Calculated properties

| Compound | Symmetry | System | Method | Remark | Result |
|---|---|---|---|---|---|
| Al₂NP | R3m, rhombohedral | (11-20) surface plane, 6.9 Å thick layer | r²SCAN | doubtful: it includes the strain energy of another functional's geometry | surface formation energy 0.57 J m-2 |
| magnesium cadmium zinc telluride MgCdZnTe₃ | P6₃mc, hexagonal | (10-10) surface plane, 11.6 Å thick layer | revPBE | - | calculated minimum direct band gap 1.725 eV |
| indium gallium aluminum selenide InGaAl₂Se₆ | P1, triclinic | - | RPBE+D3 | - | ΔEf -0.74 eV per atom |
| In6As5Sb | Cm | - | GGA-PBEsol | - | lattice parameter a 7.524 Å; cell length b 13.05 Å; cell length c 7.529 Å; ρ_calc 5.648 g/cm3; average distance from each atom to its closest neighbor 2.642 Å; angle β between the conventional lattice vectors a and c 109.4 deg |
| Ta3Ga2 | - | (100) film, about 10 Å thick, with Cd for the outermost Ga | GGA-PBE | - | WF 3.91 eV |
| lanthanum scandium niobium oxide LaScNb₂O₈ | I-4, tetragonal | - | vdW-DF | - | ΔH_mix relative to LaNbO₄ (I41/a) and ScNbO₄ (I41/a) 50.79 meV atom⁻¹ |
| indium gallium phosphide InGa₂P₃ | I-4m2, tetragonal | neutral interstitial H (Hᵢ), supercell of 30 atoms | GGA-PBEsol | doubtful: the moment doesn't fit the electron count, so bands are partly filled on this k-mesh | M_tot per cell 0.823 μ_B; maximum atom-resolved spin moment 0.124 μ_B |
| WMoS₃Se | Cm, monoclinic | freestanding sheet, layer count 2 | PBE+D3(BJ) | - | direction-averaged hole mass mh (harmonic mean) 1.077 m_0 |
| lanthanum manganese cobalt germanide LaMnCoGe | R3m, rhombohedral | - | GGA-PBEsol | - | density of states within about 0.4 eV of the Fermi energy 0.773 states/eV per atom; spin polarisation in the vicinity of the Fermi level -6.46 %; maximum atom-resolved spin moment 2.227 μ_B |
| SiGe | I2₁2₁2₁, orthorhombic | In-for-Si substitution (In(Si)) (site 2 of 2), site fraction 1/16 | PET-OMAD-S (machine-learned potential) | - | substitutional energy 0.88 eV |
| Ti3SnO8 | R-3 | - | rigid-ion Morse (force field) | - | cell volume per atom 10.2 Å^3/atom |
| InB2Al3P6 | Cm | - | GGA-PBEsol | - | ρ_calc 3.142 g/cm3; average distance from each atom to its closest neighbor 2.157 Å; lattice parameter a 13.96 Å; cell length b 3.623 Å; cell length c 8.732 Å; angle β between the conventional lattice vectors a and c 105.3 deg |
| silver lithium chloride AgLiCl₂ | R-3m, rhombohedral | (10-10) surface plane, 6.5 Å thick layer | r²SCAN | - | E_vac − E_VBM 6.14 eV |
| alpha-Ga₂O₃ | R-3c, rhombohedral | neutral O vacancy (V(O)), Ga-rich environment, 40 atoms per supercell | PET-OMat-S (machine-learned potential) | - | energy of formation 1.57 eV |
| In3P2Sb | P3m1 | neutral Sb vacancy, 24-atom cell, from the pure elements | GGA-PBEsol | doubtful | energy of formation 1.56 eV |
| VCo₂Ni intermetallic | R-3m, rhombohedral | - | WC | - | density of states within about 0.4 eV of the Fermi energy 0.904 states/eV per atom; spin polarisation in the vicinity of the Fermi level -13.73 %; maximum atom-resolved spin moment 0.380 μ_B |